DFT results

At the r2SCAN meta-GGA level, ordered Ba0.5Ca0.5Nb2O4 (space group P-1) (temperature: 300) shows a largest principal value of the r2SCAN BTE lattice thermal conductivity tensor at room temperature of 19.31 W/(m·K), a r2SCAN-BTE orientationally averaged lattice thermal conductivity at room temperature in the isotopically pure limit of 13.90 W/(m·K), a Γ_4ph/Γ_total of heat-carrying phonons at room temperature (r2SCAN, BTE) of 3 % and a mean free path above which phonons carry half of the heat at room temperature (Boltzmann transport, r²SCAN) of 27.3 nm.